Computed values

At the rev-vdW-DF2 level, inward diffusion of F at the Si-terminated PtSi(011) surface (axes b < a < c, 1.3 F atoms/nm², from its most stable site up to 2.37 Å deep to that 2.37 to 4.73 Å deep) (remark: not checked against measurements) shows an overall activation barrier E_a (not ZPE-corrected) of 1.81 eV, a zero-point energy (ZPE) contribution to the activation barrier of -0.01 eV and an attempt frequency at 300 °C of 4.5e+12 s⁻¹.